Computed values

BaCa3Pd (P63/mmc), (10-10) surface, 21.1 Å film / HSE06 (remark: doubtful: it includes the strain energy of another functional's geometry) / γ_surf 0.4 J/m^2
CaTiO₃ (calcium titanate) (R3̄), (101̄1) surface plane, 17.4 Å film / LDA (remark: doubtful: it includes the strain energy of another functional's geometry) / γ_surf 1.2 J/m^2
LaZnAl (Imm2), (100) surface, 9.2 Å film / PET-MAD-S 1.6 (machine-learned potential) / γ_surf 1.2 J/m^2
rutile iridium oxide (100) surface, 9.0 Å film / PET-OMat-S (machine-learned potential) / γ_surf 1.8 J/m^2
Ir5Al6 (Immm), (001) surface, 12.7 Å film / SevenNet-0 (machine-learned potential) / γ_surf 1.6 J/m^2
Ga₄AlAs₄Sb (112̄0) surface (R3m), 6.1 Å film / SevenNet-l3i5 (machine-learned potential) / γ_surf 0.5 J/m^2
La₃ScZn₄ (110) surface (P4/mmm), 7.4 Å film / PET-MAD-S 1.6 (machine-learned potential) / γ_surf 0.9 J/m^2
LiBaP (112̄0) surface (P6̄m2), 13.1 Å film / MACE-MPA-0 (machine-learned potential) / γ_surf 0.7 J/m^2
HfZrW₂C₄ (010) surface (C2/m), 6.3 Å film / HSE12s (remark: doubtful: it includes the strain energy of another functional's geometry) / γ_surf 3.2 J/m^2
NbPd₂Al₃ (101) surface (P4/mmm), 14.1 Å film / PET-OMat-S (machine-learned potential) / γ_surf 1.6 J/m^2
TaPt (110) surface (P4/nmm), 9.4 Å film / r2SCAN+D3(BJ) / γ_surf 2.7 J/m^2
WPt₂ (001) surface (Cmcm), 11.3 Å film / r2SCAN / γ_surf 2.1 J/m^2